First-principles data

Task: estimate the DFT-HSE06 result for interstitial Cl in monoclinic As2Se3 [P21/c].
Answer: Cl–As nearest-neighbour bond length for charge +1 2.15 Å and Cl–As nearest-neighbour bond length for charge -1 2.47 Å